* Ba2Ag3Ga [Pmm2, No. 25]: BEEF-vdW formation energy from the elements -0.4 eV per atom
* Hf3PbC [Cmcm, No. 63]: MACE-MPA-0 (machine-learned potential) formation energy from the elements -0.5 eV per atom
* CaMgAl2 [Fm-3m, No. 225]: HSE06 hybrid DFT (remark: doubtful: it includes the strain energy of another functional's geometry) formation energy from the elements -0.1 eV per atom
* ordered Mo0.5W0.5C [P63/mmc, No. 194]: r2SCAN meta-GGA formation energy from the elements -0.1 eV per atom
* AlCo3Ge2 [P6/mmm, No. 191]: DFT (PBEsol) formation energy from the elements -0.3 eV per atom
* Ni8AgAu [P2/m, No. 10]: DFT-LDA (remark: doubtful: it includes the strain energy of another functional's geometry) formation energy from the elements 0.2 eV per atom
* potassium metaborate (KBO2) [I-42d, No. 122]: SOGGA formation energy from the elements -2.1 eV per atom [experiment: KBO2 (R-3c): formation enthalpy -981.6 kJ/mol, or -2.543 eV/atom (298.15 K)]
* ordered Ge0.8Sn0.2 [C2/m, No. 12]: PET-OMAD-S (machine-learned potential) formation energy from the elements 0.0 eV per atom
* Ti2NbSi2 [P4/mbm, No. 127]: SCAN formation energy from the elements -0.8 eV per atom
* FeInF6 [R-3, No. 148]: r2SCAN+rVV10 (remark: not the ground state) formation energy from the elements -2.7 eV per atom
* Co2Al2Si [P-3m1, No. 164]: MS2 formation energy from the elements -0.5 eV per atom
* PtPdIn [C2/m, No. 12]: SG4 formation energy from the elements -0.5 eV per atom
* MgCdZn2S4 [P3m1]: r2SCAN meta-GGA formation energy from the elements -1.1 eV per atom
* MgHgSn2P4 [I-4]: PBEsol+D3(BJ) formation energy from the elements -0.1 eV per atom
* CaYPt2 [P4/mmm]: DFT (PBEsol) formation energy from the elements -1.0 eV per atom
* AgBSe2 [Cc]: DFT-LDA (remark: doubtful: it includes the strain energy of another functional's geometry) formation energy from the elements 0.1 eV per atom
* AgSc4Zr [P4/mmm, No. 123]: DFT (PBEsol) formation energy from the elements -0.1 eV per atom
* HfTiSi2S8 [I-4m2]: DFT (PBEsol) formation energy from the elements -1.0 eV per atom
* TaRh2Ru [P4/mmm, No. 123]: DFT (PBEsol) formation energy from the elements -0.5 eV per atom
* Sn2GeSiO6 [R3]: vdW-DF-cx (remark: doubtful: it includes the strain energy of another functional's geometry) formation energy from the elements -1.9 eV per atom
* ZnCd3S2Se2 [Cm, No. 8]: optB86b-vdW (remark: doubtful: it includes the strain energy of another functional's geometry) formation energy from the elements -0.6 eV per atom
* LaTi2Zn [P4/mmm, No. 123]: DFT (PBEsol) formation energy from the elements 0.1 eV per atom
* Ba2TlIO6 [R-3, No. 148]: r2SCAN meta-GGA formation energy from the elements -1.7 eV per atom
* CrCoNi3 [Cm]: PET-OMat-S (machine-learned potential) formation energy from the elements 0.0 eV per atom
* Y3Sc3AuSi2 [P-62m, No. 189]: DFT-LDA (remark: doubtful: it includes the strain energy of another functional's geometry) formation energy from the elements -0.7 eV per atom
* NiCuGa2 [I-4m2]: DFT (PBEsol) formation energy from the elements -0.2 eV per atom
* Cd3SnSe4 [I-42m]: r2SCAN+D3(BJ) formation energy from the elements -0.6 eV per atom
* LaSc2F3At6 [Cm, No. 8]: HSE06+D3(BJ) formation energy from the elements -2.4 eV per atom
* BaCaCu2Zn2 [P-3m1]: PET-MAD-S 1.6 (machine-learned potential) formation energy from the elements -0.2 eV per atom
* strontiofluorite (strontium fluoride), starting from the CaF2 prototype: RPA@r2SCAN formation energy from the elements -4.2 eV per atom [experiment: formation enthalpy -1214.6 kJ/mol (298 K)]
* YHf2B6 [P6/mmm]: HSE06 hybrid DFT (remark: doubtful: it includes the strain energy of another functional's geometry) formation energy from the elements -0.9 eV per atom
* CaPtAl2 [R3m, No. 160]: r2SCAN meta-GGA formation energy from the elements -0.9 eV per atom